First-principles data

rutile MoO<sub>2</sub> [P4<sub>2</sub>/mnm]; DFT-PBE; net spin moment: 0.65 μB/atom
Hg<sub>2</sub>SSe [P3m1], +2.4% biaxial strain in the (0001) plane; MACE-MPA-0 (machine-learned potential) (remark: without LO-TO splitting); ω<sub>max</sub>(Γ): 213 cm-1